{"compound": "PdCuAuIn", "space_group": "F-43m, no. 216", "method": "DFT-r2SCAN", "unscreened Drude plasma energy [eV]": 8.57, "lowest-energy plasmon [eV]": 11.29, "LSPR quality factor −ε′/ε″ (λ = 633 nm)": 3.7, "solar energy absorption of an opaque layer [%]": 22, "daylight transmittance of a 10 nm film [%]": 56, "absorptive part ε2 of the interband dielectric function averaged from 800 to 2500 nm": 3.0}